Crystal	Case	Theory	Remark	Enthalpy relative to the separated reactants at 298 K [kJ/mol]
reactant adduct in the vapor-phase ligand-exchange step SiH2I2 + AlI3 → SiHI3 + AlHI2	singlet state	PBE0-D3(BJ)//ωB97X-D3(BJ)	not checked against measurements	-47.3
HfF4···GeH3 pre-reaction complex for gas-phase abstraction leading to HfF3 + GeH3F	S = 1/2	ωB97M-V//ωB97X-D3(BJ)	not checked against measurements; strong spin-orbit coupling is left out	-10.2
pre-reaction complex of the gas-phase protolysis ReCl5 + CH3CH(CH3)OH → Re(CH3CH(CH3)O)Cl4 + HCl	spin multiplicity 3	ωB97M-V//ωB97X-D3(BJ) (ωB97X-V for some structures)	not checked against measurements; strong spin-orbit coupling is left out	-83.9
intermediate of the gas-phase abstraction MoO2Br2 + GeH3 → MoO2Br + GeH3Br	doublet, with both the old and the new bonds, off the path	PW6B95-D3(BJ)//ωB97X-D3(BJ)	not checked against measurements	-66.8